DFT results

With LDA, we obtain for Bi substituting for Pb (site 1 of 5) in Pb5S3SeTe (R3m) (1 in 20) (remark: doubtful: it includes the strain energy of another functional's geometry) a substitutional energy of 0.87 eV.

With AM05, we obtain for SnNiCu2 (001) (Cmcm, orthorhombic) (4.3 Å slab) (remark: doubtful) a DOS near EF (about ±0.2 eV) of 0.633 states/eV per atom.

With PBEsol, we obtain for the (11-20) surface of Ni2AuInBi (P3m1) (6.5 Å film) a DOS near EF (about ±0.2 eV) of 0.611 states/eV per atom.

Calculations on ZrHf3CN3 (R3m, rhombohedral) with PBEsol yield a DOS near EF (about ±0.4 eV) of 0.271 states/eV per atom.

With HSE06@PBE, we obtain for Ruddlesden–Popper Nb2SrLi2O7 (Cmcm, orthorhombic) a theoretical band gap of 3.73 eV.

Calculations on TiHf3C4 (11-20) (R-3m, rhombohedral) (8.0 Å slab) with SevenNet-l3i5 (machine-learned potential) yield a surface energy σ of 3.17 J m-2.

With BLYP, we obtain for rhombohedral bismuth iron oxide (R3c, rhombohedral) (remark: not the ground state) a DOS near EF (about ±0.4 eV) of 0.627 states/eV per atom, a spin polarization ratio near the Fermi energy of -52.96 % and a maximum site-projected spin moment of 3.122 μB. When BiFeO3 (R3c) is measured, the ordered moment is 3.8 μB (for Fe, approximate).

With PET-MAD-S 1.6+D3(BJ) (machine-learned potential), we obtain for a sheet of WCu2S2Se2 (Cmm2, orthorhombic) (1L nanosheet) a cleaving energy of 0.36 J m-2.